Within HSE06, CaBaGeSe<sub>4</sub> (P2<sub>1</sub>/m) is found to have a theoretical least direct gap of 2.59 eV and a theoretical band gap with spin-orbit coupling of 2.39 eV.